DFT results

2H-WS$_{2}$ (P63/mmc) with a substitutional Si_S density of 7.7×10²⁰ cm⁻³ (2.08% of the S sublattice), bulk layered crystal, periodic array of neutral dopants, at the undoped r2SCAN+rVV10 lattice, no spin-orbit coupling | r2SCAN on r2SCAN+rVV10 geometries (remark: not checked against measurements) | CBM energy of the doped crystal relative to the pristine CBM, after alignment at the host cores 0.018 eV | unfolded spectral weight of the conduction band minimum 96 % | percentage contribution of silicon to the conduction band minimum (CBM) 0.2 %
ZrSiO4 (space group I41/amd), vacancy of Si, net spin 0 μB at charge -2 and 1 μB at charge -3, in a metastable form at charge -3 | HISS (remark: one charge is never the lowest (negative U); such values missed their lab check) | vertical optical transition energy for electron ionization at q = -3 1.99 eV | vertical transition energy for radiative hole capture, initial charge state -3 5.42 eV
amorphous 1:4:1 indium-gallium-zinc oxide, O atom (bonded to 1 In, 1 Ga and 1 Zn at 1.83 to 2.05 Å), defect-free, quenched sample 5 | r²SCAN (remark: such values missed their lab check; a learned potential made the glass) | ¹⁷O quadrupolar coupling constant C_Q 3.91 MHz | asymmetry parameter η of the electric field gradient tensor 0.51
β-Ga$_{2}$O$_{3}$, Mn$_{Ga}$ center, octahedral Ga site, neutral, 4 unpaired electrons, 1e20 defects/cm³, averaged over directions | PBEsol (partly with r2SCAN force constants) + T-matrix and Boltzmann transport (remark: the same calculation in r2SCAN missed its lab check; leaves out scattering by the defect's spin or reorientation) | k$_{L}$ (T = 300 K, boundary scattering length 20 nm) 5.60 W m⁻¹ K⁻¹ | k$_{L}$ (T = 300 K, boundary scattering length 100 nm) 9.03 W m⁻¹ K⁻¹ | k$_{L}$ (T = 300 K, boundary scattering length 1000 nm) 13.5 W m⁻¹ K⁻¹
manganese diffusion along the Σ=5 (001) twist boundary of face-centred cubic Cu | GGA-PBEsol (remark: the same calculation in r2SCAN missed its lab check) | migration energy of the substitutional manganese–copper vacancy complex along [310] 0.36 eV
pristine GaSb(110) surface, etch step (*Cl)(*SbH)GaCl2 → the surface without it + GaCl3(g) (GaCl3 leaving; once the site has reacted with 3 HCl), 1.58 nm² cell | r2SCAN+rVV10 | ZPE correction to the reaction energy with products fully separated -0.03 eV
vacancy-compensated Sr-doped Pca2₁ HfO$_{2}$, Sr on 3.12% of cation sites and vacancies on 1.56% of O sites, clamped to the polar phase's (001) plane at +2% biaxial strain, in its own lowest orientation, one quasi-random Hf31SrO63 cell | r2SCAN+rVV10 | unit-cell volume per cation site 34.03 Å³ | average biaxial film stress σ$_{f}$ (compressive negative) 5.6 GPa
amorphous 1:1:2 indium-gallium-zinc oxide, Zn atom (bonded to 4 O; 3.04 Å from the defect) at interstitial H (charge -1; as a hydroxyl; nearest metals Zn at 2.5 Å, Zn at 2.6 Å, Ga at 2.7 Å, In at 2.9 Å and Zn at 3.0 Å) | r²SCAN (remark: not checked against measurements; a learned potential made the glass; metals trap two of the electrons, and in HSE06 such forms are almost never as stable as charge +1; includes a lasting rearrangement of the glass; without the cell's charged background, about 0.2 eV higher per unit of positive charge; with the core hole its sign may differ) | ΔE$_{B}$(Zn 1s, initial state) with respect to the pristine-film Zn average -0.15 eV | initial-state contribution to the Zn 1s binding energy shift, referenced to the same atom with no defect present 0.26 eV
conversion of adsorbed Al(CH$_{3}$)$_{3}$Cl and adsorbed RuCl(CO)$_{3}$ into adsorbed Ru(CH$_{3}$)Cl(CO)$_{3}$ and adsorbed Al(CH$_{3}$)$_{2}$Cl on Al/Ru-terminated RuAl(110) | r2SCAN+rVV10//rev-vdW-DF2 (remark: the same calculation in rev-vdW-DF2 missed its lab check; the barrier may be far too high, as the path may not begin at the reactant's lowest pose; only an estimate, as no saddle converged; the slab's lower magnetic state isn't used) | activation energy relative to the separately adsorbed reactants 1.46 eV
a free-standing (001) film of 6 cation layers cut from polar orthorhombic (Pca21) Hf0.5Zr0.5O2, polar axis c, Hf and Zr in alternate planes, 1×2 cell, with 2 × (OH⁻ added on the positive face and H⁺ added on the negative face), doped with 2 Sc for Hf and 1 O vacancy per 53 Å² cell, dopants in the outermost cation layer at the polarization's negative face | LDA on r2SCAN+rVV10 geometries (remark: not checked against measurements; sensitive to the arrangement of H) | E$_{vac}$ offset change vs. undoped film (P+ face minus P− face) 0.04 eV
bixbyite In$_{2}$O$_{3}$, Cr$_{In}$ center, charge +2, spin 1/2, on the In site with 6 O at a mean 2.19 Å, about C2 symmetry, nucleus: In with 6 O at 2.09 to 2.37 Å, 3.86 Å from the atom with the most spin, mean of 2 alike | DD-PBE0 on HSE06 geometries | e²Qq/h of ¹¹⁵In -192 MHz | net spin within the atom's Voronoi cell 0.001 electrons
Si$_{2}$H$_{6}$* → 2 SiH$_{3}$* at the Ni/Si-terminated NiSi(111) surface covered beforehand by 2.6 PF$_{3}$ per square nanometre, 1.16 nm² cell | rev-vdW-DF2 (remark: this method missed its lab check on clean surfaces' barriers; the surface itself rearranges; the layer rearranges into a higher form than its reference, and a lower one may exist; any barrier to entering the layer is left out) | transition-state energy referenced to the vapor-phase reactant 0.26 eV